Computed values

compound & symmetry & case & functional & remark & E_form [eV] \\
\hline
La3Rh9P2 & P-3m1, trigonal & neutral vacancy on the lanthanum sublattice (V(La)) (site 2 of 2), 28-atom cell, from the pure elements & vdW-DF & doubtful: it includes the strain energy of another functional's geometry & 5.13 \\
Fe2Pt & Pnma & neutral Fe vacancy (site 2 of 2), 24-atom cell, Pt-rich & DFT (PBEsol) & - & 1.58 \\
Zr3Co4Ge2Si2 & Immm & neutral Zr vacancy (12-fold site), 33-atom cell, from the pure elements & optB88-vdW & doubtful: it includes the strain energy of another functional's geometry & 3.88 \\
ordered In0.5Al1.5BP3 & P1, triclinic & neutral vacancy on the aluminum sublattice (V(Al)) (site 2 of 3), 24-atom cell, from the pure elements & r2SCAN+D4 & doubtful: the cell, or its vacuum, may be too small for this result & 3.25 \\
SrCo2GeP & I4mm, tetragonal & neutral native cobalt interstitial (Co(i)), 25-atom cell, from the pure elements & DFT (r2SCAN) & - & 1.72 \\
Zr3C2 & R-3m, rhombohedral & neutral hydrogen at an interstitial site (H(i)), 35-atom cell, C-rich & rev-vdW-DF2 & doubtful: it includes the strain energy of another functional's geometry & -0.79 \\
BeCdZn2S4 & R3m, rhombohedral & neutral copper at an interstitial site (Cu(i)), 32-atom cell, from the pure elements & hybrid DFT (HSE06) & doubtful: it includes the strain energy of another functional's geometry & 2.75 \\
Sc5AsTe5 & C2/m, monoclinic & neutral vacancy on the scandium sublattice (V(Sc)) (site 3 of 3), 33-atom cell, from the pure elements & DFT (PBEsol) & - & 2.17 \\
BaPd2Bi3 & R-3m, rhombohedral & neutral carbon at an interstitial site (C(i)), 24-atom cell, from the pure elements & hybrid DFT (HSE06) & doubtful: it includes the strain energy of another functional's geometry & 5.49 \\
AlPSiS & - & neutral vacancy on the silicon sublattice (V(Si)) in a sheet, 48-atom cell, from the pure elements & hybrid DFT (HSE06) & doubtful: it includes the strain energy of another functional's geometry & 2.17 \\
ordered Si0.5Ge0.25Sn0.25 & P1, triclinic & neutral copper at an interstitial site (Cu(i)), 32-atom cell, from the pure elements & hybrid DFT (HSE06) & doubtful: it includes the strain energy of another functional's geometry & 1.23 \\
ordered BaMg0.5Zn1.5Al2 & P-4m2, tetragonal & neutral vacancy on the zinc sublattice (V(Zn)) (4-fold site), 30-atom cell, from the pure elements & SevenNet-l3i5 (machine-learned potential) & - & 1.50 \\
TaIr & P4/mmm & neutral H interstitial, 32-atom cell, Ta-rich & mBEEF & doubtful: it includes the strain energy of another functional's geometry & 0.24 \\
Y4SnPTe2 & P2/m, monoclinic & neutral vacancy on the tin sublattice (V(Sn)), 32-atom cell, from the pure elements & r2SCAN+SOC & doubtful: it includes the strain energy of another functional's geometry & 2.59 \\
In5GaP4Sb2 & C222, orthorhombic & neutral vacancy on the indium sublattice (V(In)) (site 3 of 3), 24-atom cell, from the pure elements & DFT (r2SCAN) & - & 3.70 \\
CaLa2In9 & P4/mmm, tetragonal & neutral vacancy on the indium sublattice (V(In)) (site 3 of 4), 24-atom cell, from the pure elements & TM & doubtful: it includes the strain energy of another functional's geometry & 1.58 \\